Simulation summary

DFT-r2SCAN run on AlInP2 [Cm] finished: ρ = 3.687 g/cc, mean nearest-neighbor separation = 2.414 Å, length of lattice vector a = 14.89 Å, b lattice parameter = 4.007 Å, c-axis lattice parameter = 6.947 Å, conventional unit cell angle β = 117.7 deg
DFT-HSE06 run on ordered Rb2S0.5Se0.5 [P4/mmm, no. 123] finished: C33 = 28.51 GPa, C44 = 6.43 GPa, Poisson's ratio ν_H in the Hill approximation = 0.294, longitudinal sound speed in the polycrystalline material = 2.921 km s⁻¹, transverse acoustic velocity v_T in polycrystalline form = 1.577 km s⁻¹, elastic-constant Debye temperature T_D = 151.4 K
DFT (LDA) run on VHfWO6 [P312, no. 149] (remark: not the ground state) finished: formation energy from the elements = -2.9 eV/atom
DFT-PBEsol run on TaNbSi3C5 [P3m1], at 6 GPa (remark: doubtful: the average over energy may be far from the value at the Fermi level itself, and can even change the other way) finished: density of electronic states g(E) within roughly 0.2 eV on either side of the Fermi level = 0.355 states/eV per atom
MACE-MPA-0 (machine-learned potential) run on AlAgSiSe4 [I-4, no. 82] finished: minimum optical phonon frequency ω_min at the Γ point (imaginary modes negative) = 44.50 1/cm
DFT-HSE06 run on Cu3Ta [Pm-3m, no. 221], constrained to the VCu3 lattice finished: minimum optical phonon frequency ω_min at the Γ point (imaginary modes negative) = 108.3 1/cm
DFT-r2SCAN run on Au2Pd3Zr [Cmmm, no. 65], -2% biaxial strain parallel to (001) finished: density of electronic states g(E) within roughly 0.2 eV on either side of the Fermi level = 0.345 states/eV per atom, strain energy = 8.951 meV atom⁻¹, direction-averaged in-plane stress σ_ip (positive for tension) = -4.505 GPa
MACE-MPA-0 (machine-learned potential) run on ErOF [P4/nmm] finished: mean atomic volume = 12 Å³ per atom
DFT-r2SCAN run on SnAg2STe2 [Cmc2_1, no. 36] finished: mean atomic volume = 30 Å³ per atom
PET-OMat-S+D3(BJ) (machine-learned potential) run on ordered Cd0.75Zn0.25Te [Amm2, no. 38], uniaxial strain ∥ [100]: +1.5% finished: minimum optical phonon frequency ω_min at the Γ point (imaginary modes negative) = 19.89 1/cm
DFT-r2SCAN run on SrB2C2 [I4/mcm] finished: m_e* = 0.89 mₑ
PET-MAD-S 1.6 (machine-learned potential) run on Hg3BeS4 [P-43m, no. 215] finished: mean atomic volume = 23 Å³ per atom
DFT-PBEsol run on Ag3C3N3Te2S [Cm, no. 8] (remark: doubtful: it relaxed to a cell whose proportions differ from the given one's by over 8%) finished: m_e* = 0.35 mₑ
SevenNet-0 (machine-learned potential) run on Sn2Ge2STe3 [R3m] finished: VRH shear modulus G = 11.77 GPa, modulus of elasticity (Hill average) = 30.92 GPa, C11 = 61.77 GPa, C12 = 22.93 GPa, C13 = 19.02 GPa, C33 = 27.06 GPa
DFT-PBEsol run on ordered LaAlSe0.5S1.5 [Pm, no. 6] (remark: doubtful: the cell and its end members may not have kept one structure) finished: mixing energy relative to LaAlSe2 and LaAlS2 in the P21/m structure = 12.15 meV atom⁻¹
DFT-PBEsol run on Be3Sr3SbAs2H3 [R3, no. 146] finished: B_0 = 60 GPa